1. Ta3Ru4Al (P4/mmm, no. 123): r²SCAN formation energy per atom -0.55 eV per atom
2. Ge2TaNbS4 (P-6m2, no. 187): r²SCAN formation energy per atom -0.79 eV per atom
3. Cs2NbCl4F2 (C2/m): r²SCAN+rVV10 formation energy per atom -2.50 eV per atom
4. CuAgAu2 (P4/mmm, no. 123): r²SCAN formation energy per atom -0.07 eV per atom
5. AuNp(PO4)2 (P-1, no. 2): r²SCAN+U formation energy per atom -2.33 eV per atom
6. V2Pd6Pt (C2/m, no. 12): r²SCAN formation energy per atom -0.29 eV per atom
7. C17H19IN2O (P-1): r²SCAN+rVV10 formation energy per atom -0.07 eV per atom
8. CoSn2 (C2/m, no. 12): r²SCAN formation energy per atom 0.14 eV per atom
9. MgIr2Si (Cmcm): r²SCAN formation energy per atom -0.60 eV per atom
10. CuPdP2O7 (C2/c): r²SCAN+U formation energy per atom -1.83 eV per atom
11. ScCoIrAl (F-43m, no. 216): r²SCAN formation energy per atom -0.78 eV per atom
12. Ba2RhGa (R3m): r²SCAN+rVV10 formation energy per atom -0.46 eV per atom
13. BaPd4Ag8 (I4/mmm, no. 139): r²SCAN formation energy per atom -0.18 eV per atom
14. Ca2Mo3As3 (P-6m2, no. 187): r²SCAN formation energy per atom -0.75 eV per atom
15. SrAlSbO5 (C2/c, no. 15): r²SCAN formation energy per atom -2.64 eV per atom
16. PbYb2Se4 (Pnma, no. 62): r²SCAN+rVV10 formation energy per atom -1.51 eV per atom
17. Ba6AuZn5 (Cmmm): r²SCAN formation energy per atom -0.25 eV per atom
18. CsK3In2Cl6 (C2/m, no. 12): r²SCAN+rVV10 formation energy per atom -1.82 eV per atom
19. Sc5MgPt4 (P4/mmm, no. 123): r²SCAN formation energy per atom -1.06 eV per atom
20. C10H8N8 (P-1, no. 2): r²SCAN+rVV10 formation energy per atom 0.11 eV per atom
21. Ag3Mg(AsO4)2 (P1): r²SCAN formation energy per atom -1.13 eV per atom
22. La6Mg2FeCo (R3m, no. 160): r²SCAN formation energy per atom 0.03 eV per atom
23. Nb6MoNi (I4/mmm, no. 139): r²SCAN formation energy per atom -0.02 eV per atom
24. MgTiO3 (I4/mcm): r²SCAN formation energy per atom -2.97 eV per atom [measured: MgTiO3 (trigonal, R-3): formation enthalpy -1572.6 kJ/mol (298 K)]
25. Cu2PSe3 (Imm2, no. 44): r²SCAN formation energy per atom -0.15 eV per atom
26. Na2BaOS (Cmcm): r²SCAN formation energy per atom -1.81 eV per atom
27. Sc2AgIn5 (Pbam, no. 55): r²SCAN formation energy per atom -0.41 eV per atom
28. CsNp2S5 (Immm, no. 71): r²SCAN+rVV10 formation energy per atom -1.65 eV per atom
29. La5Sn2OSe (P4/mmm, no. 123): r²SCAN+rVV10 formation energy per atom -1.63 eV per atom
30. Os3Al2Si3 (P-1, no. 2): r²SCAN formation energy per atom -0.54 eV per atom
31. Sr6Rh2Au (P-31m, no. 162): r²SCAN formation energy per atom -0.29 eV per atom
32. Nb2Pd9Zn (P4/mmm, no. 123): r²SCAN formation energy per atom -0.43 eV per atom